{"formula": "Ta3V3FeIr", "sg": "R3", "xc": "PET-OMat-S (machine-learned potential)", "average volume per atom [A^3/atom]": 15.0}
{"formula": "HgCuAgGeTe4", "sg": "I-4", "case": "substitutional Cd on the Hg site (CdHg), substitution level 1/5", "xc": "vdW-DF2", "theoretical energy gap between occupied and unoccupied states [eV]": 0.000}
{"formula": "Ta2NaKO6", "sg": "Amm2", "xc": "HISS", "remark": "doubtful", "theoretical largest Eg near the Fermi energy [eV]": 4.454, "theoretical energy gap between occupied and unoccupied states [eV]": 4.454}
{"formula": "IrBaP(001) surface", "sg": "Cmce", "case": "t_film = 7.7 Å", "xc": "DFT-PBEsol", "remark": "doubtful: the gap is so narrow that the bands may be crossed or inverted", "theoretical band gap [eV]": 0.08}
{"formula": "GaCrNbC", "sg": "P63mc", "xc": "DFT-PBEsol", "bulk modulus K [GPa]": 190}
{"formula": "TaN", "sg": "P-62m", "case": "Zn substituting for Ta (6-fold site), 1 in 18", "xc": "optPBE-vdW", "density of electronic states g(E) within roughly 0.4 eV on either side of the Fermi level [states/eV per atom]": 0.160}
{"formula": "YHBrI", "sg": "P63mc", "case": "nanosheet, 3L", "xc": "HSE06+D3", "theoretical band gap [eV]": 3.97}
{"formula": "Cu3YMg3", "case": "film, in (0001) orientation,, film thickness ~9 Å, plane indexed on the ordered lattice", "xc": "hybrid DFT (HSE06)", "work function φ [eV]": 3.63}